Calculated properties

| crystal | symmetry | case | theory | result |
|---|---|---|---|---|
| Cd3ZnTe2Se2 | Cmm2 | +1% biaxial strain in the (010) plane | PBE0@PBE | calculated E$_g$ 1.90 eV |
| tetragonal CsKMgSe$_2$ | #115 | - | DFT-PBEsol | elastic stiffness coefficient c$_{33}$ 45.56 GPa; elastic stiffness coefficient c$_{44}$ 7.06 GPa; Poisson's ratio from the Hill-averaged bulk and shear moduli 0.344; longitudinal wave speed c$_L$ in a polycrystal 3.251 km/s; speed of sound (shear waves, polycrystal) 1.585 km/s; elastic-constant Debye temperature T$_D$ 164.5 K |